r2SCAN+rVV10 run on Mo3Te2Se4 (No. 187) finished: hole effective mass mh* in the (001) plane = 0.76 m_0
r2SCAN+rVV10 run on MnSn2SbSe5 (No. 36) finished: hole effective mass along a = 1.9 m_0, c-axis hole effective mass = 1.9 m_0, effective hole mass parallel to b = 4.5 m_0
r2SCAN+U run on Rb2TlMn2F7 (No. 139) finished: hole effective mass mh* in the (001) plane = 28 m_0
r2SCAN meta-GGA run on ScHS (No. 187) finished: hole effective mass mh* in the (001) plane = 0.12 m_0, c-axis hole effective mass = 0.93 m_0
r2SCAN+rVV10 run on BiTeCl (P63mc) finished: hole effective mass mh* in the (001) plane = 1.2 m_0, c-axis hole effective mass = 0.63 m_0
r2SCAN+rVV10 run on KAgUS3 (No. 63) finished: c-axis hole effective mass = 3.2 m_0, hole effective mass along a = 4.5 m_0
r2SCAN meta-GGA run on PdF4 (No. 19) finished: effective hole mass parallel to b = 4.0 m_0, hole effective mass along a = 10 m_0, c-axis hole effective mass = 16 m_0
r2SCAN meta-GGA run on Nd2(HPO3)3·H2O (No. 14) finished: mh* (8° from a) = 18 m_0, effective hole mass parallel to b = 20 m_0
r2SCAN meta-GGA run on K2Zn(SeO3)2 (R-3m) finished: hole effective mass mh* in the (001) plane = 4.7 m_0
r2SCAN meta-GGA run on SrCoZr2N4 (No. 63) finished: c-axis hole effective mass = 1.5 m_0, effective hole mass parallel to b = 4.9 m_0, hole effective mass along a = 5.3 m_0
r2SCAN meta-GGA run on Mg2Be3(PO4)3(OH)·6H2O (No. 173) finished: hole effective mass mh* in the (001) plane = 25 m_0, c-axis hole effective mass = 30 m_0
r2SCAN+rVV10 run on InSiSe3 (No. 12) finished: effective hole mass parallel to b = 0.53 m_0, m* of holes at 3° from the normal to (100) = 0.80 m_0, m* of holes at 3° from the c-axis = 4.6 m_0